Crystal; Symmetry; Case; Theory; Minimum Rh–Rh nearest-neighbor distance [Å]; Minimum Rh–Ir nearest-neighbor distance [Å]; Minimum Ir–Ir nearest-neighbor distance [Å]
Ir; Fm-3m; randomly placed Rh atoms on Ir sites, 25.0 per 100 lattice sites; DFT-PBEsol; 2.68; 2.67; 2.68